Task: estimate the r2SCAN+rVV10 result for Ho6MnBi2 in P-62m.
Answer: plasma frequency 1.59 eV, rms Fermi velocity 2.83 ×10⁵ m/s, resistivity times mean free path 60.7 ×10⁻¹⁶ Ω m², lowest plasma frequency 1.23 eV, highest plasma frequency 2.13 eV and resistivity times mean free path along best axis 35.6 ×10⁻¹⁶ Ω m²

Q: What does r2SCAN give for Mg$_2$MnN$_3$ in #36?
A: The distance to the next valence band of its spin is 0.47 eV.

Q: What does r2SCAN+U give for YBiNi2O6 in R3?
A: The electron mass (in the ab plane) is 0.51 m_e and the electron mass (along c) is 0.63 m_e.

Q: What does r2SCAN give for PdCuAgAu in P4mm?
A: The shear modulus is 37.2 GPa, the Young's modulus is 103 GPa, the Poisson ratio is 0.38, the density is 12.9 g/cm³, the hydrostatic bulk modulus is 146 GPa and the universal anisotropy index is 2.9.

Task: estimate the r2SCAN result for UAg2LiS4 in P2/m.
Answer: sizes of spin moments (with spin-orbit coupling, U) 1.13 μB

Q: What does r2SCAN give for Ce$_2$PrTbN$_4$ in #10?
A: The energy of formation is -1.7 eV per atom.

Task: estimate the r2SCAN+rVV10 result for Rb$_3$GaS$_3$ in #12.
Answer: energy above hull 0.0 meV/atom, cohesive energy 3.43 eV/atom and density 3.24 g/cm³

Task: estimate the r2SCAN result for Li2CdRuF8 in Cmmm.
Answer: energy above hull 51 meV/atom, cohesive energy 3.96 eV/atom and density 4.33 g/cm³

Task: estimate the r2SCAN+U shifted to the HSE06 gap result for Rb$_2$KUBr$_8$ in #10.
Answer: calculated onset above band gap 0.06 eV, onset of direct absorption at 10 per μm 1.82 eV, direct absorption at 589 nm 1.6 per μm and efficiency of an ideal solar cell 0.5 μm thick by direct absorption 23.5 %

Q: What does r2SCAN shifted to the HSE06 gap give for NaLi$_2$NpS$_4$ in #119?
A: The refractive index at long wavelengths is 2.66, the electronic permittivity is 7.10, the refractive index at 589 nm is 3.15, the birefringence at long wavelengths is 0.318, the birefringence at 589 nm is 0.631 and the onset of direct absorption at 1 per μm is 1.68 eV.

Q: What does r2SCAN+rVV10 give for Sr2YbI6 in P-31m?
A: The field gradient Vzz (Sr) is 0.097 ×10²¹ V/m², the field gradient's asymmetry (Sr) is 0.00, the quadrupole coupling size (Sr) is 0.713 MHz, the highest NQR line (Sr) is 0.119 MHz, the field gradient Vzz (Yb) is 1.25 ×10²¹ V/m² and the field gradient's asymmetry (Yb) is 0.00.

Q: What does r2SCAN+rVV10 shifted to the HSE06 gap give for C$_8$H$_8$Cl$_3$N$_3$O$_4$S$_2$ in #2?
A: The refractive index at 589 nm (at 36° from c) is 1.64, the refractive index at 589 nm (at 32° from a) is 1.82 and the refractive index at 589 nm (at 38° from b) is 1.96.

Task: estimate the r2SCAN result for Ni4Al3Si in P4/mmm.
Answer: plasma frequency 6.29 eV, rms Fermi velocity 7.17 ×10⁵ m/s, resistivity times mean free path 9.12 ×10⁻¹⁶ Ω m², lowest plasma frequency 5.71 eV, highest plasma frequency 6.56 eV and resistivity times mean free path along best axis 8.41 ×10⁻¹⁶ Ω m²

Q: What does r2SCAN+rVV10 give for UPt3Cs2Se6 in Fmmm?
A: The sizes of spin moments (with spin-orbit coupling, U) is 1.78 μB and the net spin moment (with spin-orbit coupling) is 1.90 μB per formula unit.

Q: What does r2SCAN+rVV10 give for Tl3YNp2Se6 in C2/m?
A: The volume is 30 Å³ per atom.

Q: What does r2SCAN give for Li$_3$LaAs$_2$ in #164?
A: The bulk modulus is 54 GPa.